Compound & Space group & System & Method & ΔEf [eV atom⁻¹] \\
\hline
Nb2Te2Se & P2_1/m & - & r2SCAN+rVV10 & -0.71 \\
LaMn2B6 & Immm & NM calculation & r2SCAN & -0.43 \\
Y4OSe3 & I4/mmm & - & r2SCAN & -2.07 \\
rhombohedral perovskite BiAlO3 & - & - & HSE06 & -2.08 \\
Rb2VO3 & Cmcm & - & r2SCAN+U & -2.25 \\
Ni4Cu3Si & I4/mmm & - & r2SCAN & -0.17 \\
Sc4PSe3 & Cmmm & - & r2SCAN & -1.85 \\
HfTe4 & P2_1/m & - & r2SCAN & -0.58 \\
ZnInGaO4 & R3m & - & HSE06+D3 & -1.78 \\
NaZr3N4 & R-3m & - & r2SCAN & -1.67 \\
LaPtGa & Pnma & - & r2SCAN & -1.12 \\
BaTl8 & I4/mmm & - & r2SCAN+rVV10 & -0.17 \\